Computed values

DFT-r2SCAN predicts that CoPt in I41/amd has a mass density of 15.78 g/cm3, a ΔE vs. competing phases of 44 meV atom⁻¹, a crystal binding energy relative to isolated atoms of 5.30 eV atom⁻¹ and a DOS(E$_{F}$) of 0.70 per eV per atom. In experiments on CoPt (P4/mmm), the density is 15.5 g/cm³ (equiatomic permanent-magnet alloy).